Crystal	Space group	Case	Functional	Remark	Relative total energy (R-3m phase taken as zero) [meV per atom]
h-magnesium oxide	-	-	GGA-PBE	-	-23.03
CuPt-ordered InGaSb2	R3m	-	LAK	doubtful: it includes the strain energy of another functional's geometry	-377.7
wurtzite gallium phosphide	P6_3mc	-	GGA-PBEsol	-	-119.7
cubic ordered Mg0.75Zn0.25O	Pm-3m	-	TPSS	doubtful: it includes the strain energy of another functional's geometry	-2.96
TiNbS4	Cmmm	-	r²SCAN	doubtful: it includes the strain energy of another functional's geometry	-327.6
CuFeSe2	P-42m	-	r²SCAN	not the ground state; doubtful: it includes the strain energy of another functional's geometry	-82.27
hcp silver	-	started as hcp	MACE-MPA-0 (machine-learned potential)	-	0.47
4H-GeC	P63mc	started as P63mc (form 1)	GGA-PBE	doubtful: it includes the strain energy of another functional's geometry	-99.90
hexagonal ordered Si0.5Ge0.5	P6_3/mmc	-	GGA-PBEsol	doubtful: it includes the strain energy of another functional's geometry	259.9
rhombohedral MgS2	R-3m	started as C2/m	revPBE+D4	-	0.00
hexagonal AgCoO2 (silver cobalt oxide)	P6_3mc	-	MACE-MPA-0 (machine-learned potential)	-	5.42
orthorhombic HfS4Sn	Cmmm	-	PET-OMat-S (machine-learned potential)	-	-172.3
tetragonal GeSb2Te4 (GST124)	I-4m2	-	WC	doubtful: it includes the strain energy of another functional's geometry	16.61
4H-SiC	P63mc	-	GFN1-xTB (tight binding)	-	-608.8
monoclinic HfO4Sn	P2_1/c	-	GGA-PBEsol	-	-93.46
tetragonal ordered CdSe0.5Te0.5	P-4m2	-	BLYP	-	-211.7
LiCoO2	P4/mmm	-	LDA+U	doubtful	278.7
alpha-ScHO2	Pnma	-	LDA	doubtful: it includes the strain energy of another functional's geometry	-22.48
orthorhombic ordered Hf0.5Zr0.5O2	Cmmm	-	GGA-PBEsol	-	9.01
orthorhombic ordered Ti0.5Zr0.5O2	Cmmm	-	MACE-MPA-0 (machine-learned potential)	-	-121.4
rhombohedral ordered PbS0.5Se0.5	R-3m	started as Cm	WC	doubtful: it includes the strain energy of another functional's geometry	-0.01
cubic WS2 (tungsten disulfide)	Pa-3	-	PET-MAD-S 1.6 (machine-learned potential)	doubtful: it includes the strain energy of another functional's geometry	301.9
tetragonal lanthanum oxyfluoride	-	-	GGA-PBE	-	-5.01
Sb	Pm-3m	started as Pm-3m	r2SCAN+D3(BJ)	-	0.00
MgO2	Pa-3	-	LAK	doubtful: it includes the strain energy of another functional's geometry	-85.96
hexagonal ordered Sn0.5Ge0.5	P6_3mc	-	PET-OMAD-S (machine-learned potential)	-	-65.19
PdNi	R-3m	started as CuPt type	MEAM (force field)	-	-0.33
cubic CdCl2 (cadmium chloride)	Fm-3m	-	PBE+D3(BJ)	-	199.4
orthorhombic Bi2Se3 (bismuth selenide)	Immm	-	revPBE+D3(BJ)	doubtful: it includes the strain energy of another functional's geometry	233.7
cubic FeNi	Pm-3m	-	LDA (VWN)	doubtful: it includes the strain energy of another functional's geometry	78.41
orthorhombic NaCoO2 (sodium cobalt oxide)	Pmmn	-	vdW-DF-cx	doubtful: it includes the strain energy of another functional's geometry	157.9
hexagonal diamond (carbon)	-	-	PW91	doubtful: it includes the strain energy of another functional's geometry	151.2